Formula, Symmetry, System, Method, Theoretical band gap Eg [eV]
Cs2KRbHg2Te2, P4222, -, revM06, 3.6
Nb2S, "P4/nmm, tetragonal", -, PBEsol, 0.0
FrNa2AsS4, I-42m, -, HISS, 3.8
(010)-oriented MoW3Nb surface, "Fmm2, orthorhombic", 6.7 Å film, rev-vdW-DF2, 0.0
Mg5PdAg4, P4/mmm, -, r2SCAN+SOC, 0.0
BiTl2Na2Cs2Sb, "Pm, monoclinic", -, PBEsol, 0.3
Ca4MgIn3, R-3m, -, r²SCAN, 0.0
MgSc4Ag, -, "(101) film, about 13 Å thick, with Y for the outermost Sc", HSE06, 0.0
Zn2MgTe3, "C2221, orthorhombic", -, r²SCAN, 2.1
CoVO4, C2/m, "(100) surface, 5.5 Å film", PBEsol, 0.3
AlIn2GaP3Sb, Pm, -, HSE06, 1.1
(010)-oriented BiRuAs surface, "P21/c, monoclinic", 6.4 Å film, PBEsol, 0.0